Calculated properties

According to r2SCAN+D3(BJ), BiSbTe3 [Cm] has an average distance d_avg from Bi to the 6 nearest atoms of 3.149 Å and an average distance d_avg from Sb to the 6 nearest atoms of 3.108 Å.
At the r²SCAN level, Sc4PAsBi2 [#10] shows an average distance d_avg from Bi to the 6 nearest atoms of 2.984 Å.
At the rVV10 level, Bi3SbS4Te2 [#8] shows an average distance d_avg from Bi to the 6 nearest atoms of 2.952 Å and an average distance d_avg from Sb to the 6 nearest atoms of 3.033 Å.
According to r2SCAN+D3(BJ), BiSb3Se6 [#6] has an average distance d_avg from Bi to the 6 nearest atoms of 2.944 Å and an average distance d_avg from Sb to the 6 nearest atoms of 2.905 Å.